LAK on r2SCAN geometries gives a Zn atom (neighbours O at 1.86, 1.90 and 2.05 Å; nearest metal In at 2.95 Å; 1.92 Å from the defect) at an O vacancy (charge +1; the missing O was bonded to 1 In and 3 Zn; nearest metals Zn at 1.9 Å, Zn at 2.1 Å, In at 2.1 Å, Zn at 2.5 Å and Ga at 3.3 Å) in amorphous form of InGaZnO4 (remark: not checked against measurements; a learned potential made the glass; it may ionize in a larger cell; the isotropic part lacks core polarization; this form is never the stable one in HSE06) an isotropic ⁶⁷Zn hyperfine coupling constant of 157 MHz, a principal value of A(⁶⁷Zn) with the smallest magnitude of 149 MHz, a ⁶⁷Zn hyperfine coupling Ayy (intermediate-magnitude principal value) of 151 MHz and a ⁶⁷Zn hyperfine tensor eigenvalue of greatest magnitude of 171 MHz.